Calculated properties

| Crystal | Symmetry | Case | Functional | Remark | Electron effective mass m* [m_e] | measured |
|---|---|---|---|---|---|---|
| MoZrLi2O6 | R3 | P = 7.5 GPa | DFT (PBEsol) | doubtful | 1.42 | - |
| ScInCu2O4 | P-31m | - | DFT (PBEsol) | - | 0.63 | - |
| ZrSi2O6 | C2 | in the unit cell of GeSi2O6 | AM05 | doubtful | 0.75 | - |
| MoWO6 | - | ultrathin sheet | r2SCAN meta-GGA | - | 0.54 | - |
| Ge5Si9 | Imm2 | - | DFT (PBEsol) | doubtful: the gap is so narrow that the bands may be inverted | 0.30 | - |
| ZrHfN2Br2 | - | ultrathin sheet, in-plane uniaxial ε = +6%, ⊥ shortest lattice translation, other dimensions kept constant | DFT (PBE) | - | 0.63 | - |
| ZrHf3O8 | C222 | +1% biaxial strain in the (010) plane | DFT (PBEsol) | - | 0.60 | - |
| Ge7Si5 | Cm | - | GLLB-SC | doubtful | 0.28 | - |
| AlY2ScO6 | R3 | - | DFT-LDA | - | 1.71 | - |
| GaScYN3 | P3m1 | (0001) biaxial strain, ε = -1.5% | DFT (PBE) | - | 0.36 | - |
| anti-Ruddlesden–Popper Ba4As2O | - | (100) biaxial strain, ε = +2.4% | GLLB-SC | - | 0.32 | - |
| YLuO3 | P-3m1 | - | r2SCAN meta-GGA | - | 0.84 | - |
| GaAlP2 | R3m | +3% uniaxial strain along [1-100] | DFT (PBE) | doubtful | 0.14 | - |
| GeBi2Te4 | - | ultrathin sheet, in-plane uniaxial ε = +1.6%, ⊥ shortest lattice translation, other dimensions kept constant | PW91 | - | 0.12 | - |
| TiHfPbSrO6 | Pmmm | (001) biaxial strain, ε = -3% | DFT (PBEsol) | - | 0.71 | - |
| Cd7ZnTe8 | P3m1 | - | DFT (PBEsol) | - | 0.06 | - |
| TiHfSr2O6 | P4/mmm | +1% uniaxial deformation along [100] | PBE+U | - | 0.65 | - |
| WSSe | P-3m1 | +1% uniaxial deformation along [11-20] | PBE+D3(BJ) | doubtful | 0.52 | - |
| sodium metaphosphate | R3m | in the unit cell of AgPO3 | r2SCAN meta-GGA | - | 0.57 | - |
| Al4GaInN6 | Cm | - | DFT (PBEsol) | - | 0.25 | - |
| Sn3SiO8 | C2/m | - | DFT (PBE) | - | 0.21 | - |
| ZnCdS2 | P-4m2 | P = 1.5 GPa | PBE+D3 | - | 0.15 | - |
| WMo3Se8 | Pmm2 | +3.6% shear strain between [100] and [010] | GFN1-xTB (tight binding) | doubtful | 1.11 | - |
| SnLi2O2 | P-3m1 | - | DFT (PBE) | - | 0.53 | - |
| Zr2PbSrO6 | I-42m | - | DFT (PBE) | doubtful | 0.50 | - |
| ZrSnO3 | Pm-3m | - | DFT (PBEsol) | - | 0.24 | - |
| SnPb6Te7 | R-3 | - | DFT (PBE) | doubtful | 0.12 | - |
| zircon-type thulium vanadate | - | -1% uniaxial deformation along [110] | DFT (PBE) | doubtful: the gap is so narrow that the bands may be inverted | 7.19 | - |
| Zr2PbBaO6 | Amm2 | - | DFT (PBEsol) | - | 0.62 | - |
| cubic perovskite barium titanate | - | (001)-plane biaxial strain: +1.5%, cell clamped out of plane | DFT (PBEsol) | - | 0.58 | BaTiO3 (P4mm): electron mass = 6.5 m_e (n-type) |
| zinc-blende cadmium telluride | - | - | MS2 | - | 0.08 | electron mass = 0.11 m_e (298 K) |
| InScY2N4 | R3m | - | DFT (PBE) | - | 0.37 | - |